DFT results

crystal	space group	system	theory	remark	result	experimental value
gallium aluminum arsenide (Ga₂AlAs₃)	C2, monoclinic	(100) surface plane, film thickness 18.0 Å	DFT (LDA)	-	E_vac − E_CBM 4.39 eV	-
hafnium silicide (Hf₃Si₂)	P4/mbm, tetragonal	Bi substitutional on Si (BiSi), substitution level 1/12	DFT (r2SCAN)	-	electronic DOS in a window of about ±0.4 eV centered on the Fermi energy 0.585 states/eV per atom	-
intermetallic BaCd₂	Imma, orthorhombic	La substitutional on Ba (LaBa), substitution level 1/8	vdW-DF3-opt1	doubtful: it includes the strain energy of another functional's geometry	substitutional energy 0.20 eV	-
uranium tungsten carbide (UWC₂)	Pnma, orthorhombic	(001) surface plane, film thickness 16.5 Å	r2SCAN+D3(BJ)	-	electronic DOS in a window of about ±0.2 eV centered on the Fermi energy 0.875 states/eV per atom	-
TiFePt2	P4/mmm	Ru substituting for Fe, 1 in 8	DFT (LDA)	-	electronic DOS in a window of about ±0.4 eV centered on the Fermi energy 0.688 states/eV per atom; spin polarization near EF -57.90 %; total spin moment per cell 14.73 Bohr magnetons; highest spin moment of any atom 2.295 Bohr magnetons	-
lanthanum ruthenium iron phosphide (LaRuFeP₂)	I4̄m2, tetragonal	(100) surface plane, film thickness 9.8 Å	DFT-PBEsol	-	electronic DOS in a window of about ±0.2 eV centered on the Fermi energy 0.769 states/eV per atom	-
intermetallic LaAg₂Zn(112̄0) surface	R3̄m, rhombohedral	film thickness 9.1 Å	hybrid DFT (HSE06)	-	electronic DOS in a window of about ±0.2 eV centered on the Fermi energy 0.632 states/eV per atom	-
orthorhombic CaGe₂O₅	-	-	DFT (LDA)	-	calculated widest gap in the density of states around EF 3.014 eV; calculated ε(lowest unoccupied) − ε(highest occupied) 3.014 eV	-
intermetallic TaFeCo₄	F4̄3m, cubic	neutral Fe-on-Co antisite defect (FeCo), supercell of 24 atoms	HISS	-	electronic DOS in a window of about ±0.4 eV centered on the Fermi energy 0.227 states/eV per atom; spin polarization near EF 18.36 %; total spin moment per cell 36.89 Bohr magnetons; highest spin moment of any atom 3.247 Bohr magnetons	-
lutetium copper cobalt phosphide (LuCuCoP₂)	I4̄m2, tetragonal	(100) surface plane, film thickness 7.5 Å	DFT-PBEsol	-	electronic DOS in a window of about ±0.2 eV centered on the Fermi energy 0.533 states/eV per atom	-
Ga₄AlN₂P₃	-	slab cut parallel to the (112̄0) plane, ca. 7 Å thick, in the ordered crystal's own setting, outermost P sites occupied by As	DFT (r2SCAN)	-	valence band maximum below the vacuum level 5.53 eV	-
scandium sulfide (Sc₂S₃)	R3̄, rhombohedral	neutral vacancy on the Sc sublattice (VSc) (site 3 of 3), supercell of 30 atoms	AM05	doubtful: the moment doesn't fit the electron count, so bands are partly filled on this k-mesh	total spin moment per cell 1.261 Bohr magnetons; highest spin moment of any atom 0.155 Bohr magnetons	-
titanium zinc nitride (Ti₂ZnN)	P6₃/mmc, hexagonal	B substitutional on N (BN), substitution level 1/8	MACE-MPA-0 (machine-learned potential)	-	substitutional energy 2.99 eV	-
intermetallic La₄Pt	I4/m, tetragonal	neutral C in an interstitial position (Cᵢ), supercell of 25 atoms	MS0	-	electronic DOS in a window of about ±0.4 eV centered on the Fermi energy 1.166 states/eV per atom	-
titanium cobalt arsenide (TiCoAs)	Pnma, orthorhombic	Nb substitutional on Ti (NbTi), substitution level 1/8	hybrid DFT (HSE06)	doubtful: it includes the strain energy of another functional's geometry	substitutional energy 0.76 eV	-
BeCdSi2P4	Ama2	-	hybrid DFT (HSE06)	-	calculated energy band gap 0.00 eV	-
hafnium tungsten ruthenium carbide (HfWRuC)	P6̄m2, hexagonal	neutral interstitial W (Wᵢ), 32-atom cell, chemical potentials of the pure elements	DFT-PBEsol	-	formation energy 2.22 eV	-
Hf₂PtS₃Se₃	Cm, monoclinic	atomically thin sheet, 1L	rVV10	-	valence band maximum below the vacuum level 5.77 eV	-
Fe2Zr3Si4	C2/m	-	SevenNet-0 (machine-learned potential)	-	E_f -0.80 eV/atom	-
ruthenium germanide (Ru₃Ge)	P6₃/mmc, hexagonal	-	MS-B86bl	-	E_f 0.10 eV/atom	-
magnesium chromium iron boride (MgCrFe₂B₄)	Pmmm, orthorhombic	C substitutional on B (CB) (3-fold site), substitution level 1/16	DFT-PBEsol	-	substitutional energy 1.99 eV	-
chromium manganese ruthenium arsenide (CrMnRuAs)	F4̄3m, cubic	-	DFT-PBEsol	doubtful	Debye temperature from elastic constants 417.1 K	-
Al4PAs2Sb	I-42m	(100) surface, 5.7 Å film	DFT (LDA)	-	valence band maximum below the vacuum level 5.58 eV	-
intermetallic VAl₁₂	Im3̄, cubic	Ga substitutional on Al (Ga_Al), substitution level 1/24	hybrid DFT (HSE06)	-	electronic DOS in a window of about ±0.4 eV centered on the Fermi energy 0.412 states/eV per atom	-
intermetallic FePd₄Ni₇	P2/m, monoclinic	-	PET-OMat-S (machine-learned potential)	-	G_VRH 69.85 GPa; Hill-averaged Young's modulus 181.5 GPa; highest zone-center phonon frequency of the computed cell 261.4 cm-1; mixing enthalpy with respect to Cmmm Fe₅Ni₇ and Cmmm Pd₅Ni₇ -22.52 meV per atom; polycrystalline Poisson's ratio ν (Hill average) 0.300; longitudinal acoustic velocity (polycrystalline average) 4.968 km s⁻¹	-
intermetallic CoNi₂(0001) surface	P3̄m1, trigonal	film thickness 12.0 Å	DFT-PBEsol	-	work function 5.05 eV	-
LaCo2SiP	I4mm	Se substituting for P, 1 in 5	optB88-vdW	doubtful: it includes the strain energy of another functional's geometry	substitutional energy 0.67 eV	-
calcium magnesium molybdenum oxide (CaMgMo₂O₈)	P422, tetragonal	-	DFT-PBEsol	-	E_f -2.40 eV/atom	-
intermetallic MgYIr₄	F4̄3m, cubic	-	SevenNet-l3i5 (machine-learned potential)	-	G_VRH 48.10 GPa; Hill-averaged Young's modulus 133.4 GPa; elastic constant C11 235.6 GPa; elastic constant C12 176.4 GPa; elastic constant C44 66.62 GPa; polycrystalline Poisson's ratio ν (Hill average) 0.387	-
α-Al₂O₃	R3̄c, rhombohedral	-	hybrid DFT (HSE06)	-	calculated widest gap in the density of states around EF 8.153 eV; calculated ε(lowest unoccupied) − ε(highest occupied) 8.153 eV	band gap 9.0 eV (sapphire, 300 K)
Zn₂STe	Cm, monoclinic	Se substitutional on Te (SeTe) (site 2 of 3), substitution level 1/9	DFT (r2SCAN)	-	calculated widest gap in the density of states around EF 0.817 eV; calculated ε(lowest unoccupied) − ε(highest occupied) 0.817 eV	undoped ZnS0.5Te0.5 (alloy): band gap 2.36 eV
intermetallic WPt₆In	P4/mmm, tetragonal	Cd substitutional on In (CdIn), substitution level 1/4	SevenNet-l3i5 (machine-learned potential)	-	substitutional energy 0.46 eV	-